According to ωB97X-D3(BJ), the product complex of the gas-phase protolysis Co(EtCp)2 + HCl → Co(EtCp)Cl + EtCpH (doublet; EtCpH: 1-ethylcyclopentadiene) has a cobalt–carbon distance for the bond that the reaction cleaves of 2.12 Å, a Mayer bond index of the Co-C bond that the reaction cleaves of 0.98, a hydrogen–chlorine distance for the bond that the reaction cleaves of 2.82 Å, a Mayer bond index of the H-Cl bond that the reaction cleaves of 0.00, a r(Co–Cl) for the bond made in the reaction of 2.18 Å and a Co-Cl Mayer bond order (bond formed by the reaction) of 0.87.